Within DD-PBE0 on HSE06 geometries, Hf-site Nb next to an O vacancy defect in monoclinic HfO₂ (P2₁/c) (charge -1, spin 1, on the O site with 4 Hf at a mean 2.20 Å, about C1 symmetry, nucleus: Nb with 6 O at 2.12 to 2.26 Å, part of the defect and with the most spin) is found to have a Voronoi spin population of the atom of 1.474 electrons. Si-site Sc next to interstitial C in 4H-CSi (4H polytype, charge -2, spin 1/2, on the quasi-cubic site of Si, about Cs symmetry, nucleus: Si with 4 C at 1.86 to 1.89 Å, 4.41 Å from the atom with the most spin, mean of 2 alike) was studied in DD-PBE0 on HSE06 geometries, where its Voronoi spin population of the atom equals 0.010 electrons.